Computed values

Compound	Space group	System	Method	Mean density of states in a window of roughly ±0.2 eV centred on EF [states/eV per atom]
CaMg5La4	P4/mmm	(101) surface, 15.4 Å film	HSE03	0.901